Calculated properties

## yttrium monosilicide (Cmcm), interstitial C atom
r2SCAN results
relaxation volume V_rel calculated with a supercell of 192 lattice sites: 6.5 Å³
shortest defect–Si distance: 2.04 Å
QTAIM charge of the C defect atom: -2.26 e

## single adatom of Cu on Ru(0001) with one quarter of its top-layer sites taken by Mo
r2SCAN+rVV10 results
remark: not checked against measurements; the added element's arrangement is assumed
hopping barrier along the easiest diffusion direction: 0.233 eV

## H-terminated Si(100)-(2×1) (one H per dimer atom), etch step (*Si)2(*SiH)SiBr + HBr(g) → (*Si)2SiBr2 + *SiH2 (HBr breaking the Si-Si dimer bond), in-plane cell area of 1.18 nm²
r2SCAN+rVV10 results
product Si-Br bond length (new bond): 2.24 Å
product Si-H bond length (new bond): 1.48 Å

## the gas-phase dissociative ionization e⁻ + SnH(SiH3) → Sn(SiH3)⁺ + H + 2 e⁻
PBE0-D3(BJ)//ωB97X-D3(BJ) results
remark: not checked against measurements
thermochemical threshold Eth(0 K): 9.63 eV

## CO2(a) → CO(a) + O(a) on the Mo(110) surface with a preadsorbed carbon density of 5.3 atoms/nm², A = 1.12 nm²
RPBE//rev-vdW-DF2 results
remark: not checked against measurements; the surface itself rearranges; the layer rearranges into a lower form than its reference; the layer has a lower arrangement that the search missed
surface reaction energy ΔE, each adsorbate in its own cell: -1.16 eV

## WSi2 (I4/mmm), B migration by the interstitial mechanism, at the highest saddle for diffusion in three dimensions, B next to 2 Si and 2 W, host Si displaced off the lattice sites
r2SCAN results
lower vibrational energy ħω of B perpendicular to the migration path (host atoms fixed): 67 meV
vibrational quantum of B for the higher of two modes orthogonal to the reaction coordinate (rigid host): 115 meV

## rocksalt titanium nitride (Fm-3m), migration of the S_N–Va_N pair, path: the lowest for long-range travel
r2SCAN results
remark: a rival form or path lies close; not checked against measurements
lowest eigenvalue of the saddle-point elastic dipole tensor relative to the orientation-averaged ground state (positive for lattice expansion): -12.7 eV
intermediate principal component of the activation elastic dipole, saddle point minus orientation-averaged ground state (positive if it expands the crystal): 0.4 eV
maximum eigenvalue of the elastic dipole difference P_saddle − ⟨Pgs⟩, with ⟨ ⟩ the average over orientations (positive = expansive): 27.4 eV

## dried a-SiO2 with strained, exposed Si atoms and 1.4 free OH groups per nm², intact adsorbed HCOOH, θ = 0.69 nm⁻²
r2SCAN on r2SCAN+rVV10 geometries results
remark: one small patch, and a learned potential made the glass; the surface is metastable, as it has a lower form; at best metastable, as a reacted form is lower
ΔE_vac relative to the adsorbate-free surface: -1.12 eV

## tetragonal P4mm KNbO3(001) ferroelectric capacitor with Pt(001) electrodes under short-circuit boundary conditions, 17 cation planes thick, ending in NbO2, fcc Pt strained to fit the film, abrupt single-domain model, planes counted from the interface that the polarization points away from
r2SCAN+rVV10 results
remark: not checked against measurements
cation ⟨q_Bader⟩ in cation layer 1: 2.64 e
cation ⟨q_Bader⟩ in cation layer 2: 0.83 e
cation ⟨q_Bader⟩ in cation layer 3: 2.85 e
cation ⟨q_Bader⟩ in cation layer 4: 0.83 e
cation ⟨q_Bader⟩ in cation layer 5: 2.86 e
cation ⟨q_Bader⟩ in cation layer 6: 0.83 e

## substitutional Nb–Se vacancy complex, with Nb at the W site, in freestanding monolayer 2H-WSe2
rev-vdW-DF2 results
remark: a carrier spreads over the cell; not checked against measurements
formation energy when neutral (from bcc Nb, bcc W and solid Se): 1.84 eV

## vacuum-separated HfO2 (-101) slab containing 8 cation layers and constructed from the monoclinic structure (space group P21/c), 3 added O (peroxo) per side per 35 Å² cell
one-shot HSE06 on r2SCAN+rVV10 orbitals and geometries results
remark: not checked against measurements
γ_surf (mean of both faces, relative to the crystal and free O2 at 0 K): 2.34 J/m^2
energy with respect to the bulk monoclinic (P21/c) phase and isolated O2 at 0 K: 634.4 meV per cation
adsorption energy per O atom as peroxide, relative to the bare film and O2 (negative if favorable): 0.629 eV
Δ(E_vac − E_VBM) relative to the bare film (bulk VBM, mean of the two faces): 1.41 eV

## gaseous FeCp, name: (cyclopentadienyl)iron
ωB97X-D3(BJ) results
remark: a ground state's spin is unsure
ZPE correction: 2.271 eV

## aqueous conversion of [Ni(C6H5O7)(H2O)3]⁻ (octahedral, triplet, ligand bound by 1 alcohol OH and 2 carboxyl O, protonated at coordinated alcohol O) to [Ni(C6H5O7)(H2O)4]⁻ (octahedral, triplet, ligand bound by 1 alcohol OH and 1 carboxyl O, protonated at coordinated alcohol O), balanced by liquid water; ligand, in any protonation state: citrate
LC-ωPBE-D3(BJ)/SMD//B3LYP-D4 with no outer waters results
remark: not checked against measurements
standard Gibbs energy change (ΔG°, 25 °C): 34.1 kJ mol⁻¹

## BHF2 adsorbate on Ir(211)
optB88-vdW//rev-vdW-DF2 results
remark: the same calculation in rev-vdW-DF2 missed its lab check on binding energies; some starts fell apart, so it may be short-lived
adsorption free energy in the harmonic approximation at 200 °C and 10 Pa: 0.75 eV
adsorption free energy in the harmonic approximation at 300 °C and 10 Pa: 0.95 eV
adsorption free energy in the harmonic approximation at 400 °C and 10 Pa: 1.15 eV

## the gas-phase reaction RhCl(CO)2 + NH3 → Rh(NH2)(CO)2 + HCl
PBE0-D3(BJ) results
remark: not checked against measurements
enthalpy of reaction at 298 K: 84.7 kJ mol⁻¹
entropy of reaction, ΔS_rxn (T = 298 K, P = 1 bar): -6 J/(mol K)

## cadmium–xenon neutral-atom pair in isolation, interaction energy as a fraction of the bare internuclear repulsion, lowest state identified
scalar-relativistic r2SCAN results
remark: not checked against measurements
φ(r = 1.4 Å): 0.00217
φ(r = 1.5 Å): 0.00161
φ(r = 1.6 Å): 0.00121
φ(r = 1.8 Å): 0.000691
φ(r = 2 Å): 0.000404
φ(r = 2.2 Å): 0.000242